When C2H5F6N2Sb (P21/c) is calculated with rVV10, the electron band mass is 1.39 m₀.
When Ba2 Cl2 P1 Tl1 (P-6m2) ((0001) biaxial strain, ε = +1.5%) is calculated with r2SCAN, the electron band mass is 0.44 m₀.
When C10H4F3NO2S (P21/c) is calculated with optB88-vdW, the electron band mass is 8.60 m₀.
We ran r2SCAN on Ba1 Cu2 O2 (I41/amd) (uniaxially strained by +1% along [100]) and found that its electron band mass is 0.37 m₀.
We ran TASK on RbLiCuAs (P21/m) (+2% biaxial strain in the (001) plane) and found that its electron band mass is 0.35 m₀.
When La2 S1 Te2 (R-3m) is calculated with r2SCAN+D4, the electron band mass is 0.61 m₀.
We ran r2SCAN+D3(BJ) on NO2 (P-1) (remark: doubtful) and found that its electron band mass is 3.11 m₀.
When ordered Sn0.2Si0.8C (Cm) is calculated with GFN1-xTB (tight binding), the electron band mass is 0.43 m₀.